Computed values

- BCl3 adsorbed on bare monoclinic ZrO2(-111), coverage 0.75 per nm², intact: r2SCAN+rVV10 (remark: not checked against measurements) adsorption energy (negative if bound) -2.87 eV
- SiHCl₃ adsorbed on CH₃-terminated Si(111), with one CH₃ on each top Si atom, 0.87 intact molecules per nm²: RPBE-D3//r2SCAN+rVV10 (remark: not checked against measurements) adsorption energy (negative if bound) -0.28 eV